Simulation summary

| formula | case | theory | remark | common logarithm of the zero-point-corrected back-reaction rate in s⁻¹ at 125 °C | common logarithm of the zero-point-corrected back-reaction rate in s⁻¹ at 400 °C |
|---|---|---|---|---|---|
| C₃-back-bonded Si dangling bond near the polar-face interfaces of nitrided SiO$_{2}$ with 4H-SiC | 0.7 Å into the 4H-SiC from interface 1, the Si face, (0001), of 4H-SiC against nitrided SiO2, total charge 0, reaction: Si• + NH3 → Si-NH2 + H | r2SCAN + transition-state theory with a kT/h prefactor | one path at one site in one model; the bonds that change differ from those named; not checked against measurements | 8.8 | 10.7 |
| non-defective O atom near the SiO$_{2}$/Si(110) interface | 0.7 Å into the amorphous SiO2 from interface 1, total charge +1, reaction: H in a bond of the channel → H on the interface's O | HISS + transition-state theory with a kT/h prefactor | one path at one site in one model; not checked against measurements | -5.5 | 2.3 |
| V_O near an interface of the Al-doped HfO$_{2}$/SiO$_{2}$/Si(001) stack | 0.8 Å into the amorphous SiO2 from interface 2, the first interface of SiO2 with HfO2, total charge +1, reaction: among the atoms of Si-H-Si, a step that breaks Si-H, O-Si and Hf-O and forms Si-Si, O-Hf, O-Hf, O-H, O-Hf and O-Al | r2SCAN + transition-state theory with a kT/h prefactor | one path at one site in one model; a more direct path may be much lower; the products have a lower arrangement; not checked against measurements | -3.8 | 3.2 |
| a Si dangling bond (backed by three O) near the interface of nitrided SiO2 on Si0.75Ge0.25(110) strained to Si | 6.1 Å into the amorphous SiO2 from interface 1, total charge 0, reaction: Si• + HF → Si-F + H | RPBE + transition-state theory with a kT/h prefactor | one path at one site in one model; the released atom ends up bonded, not free; not checked against measurements | -16.4 | -4.2 |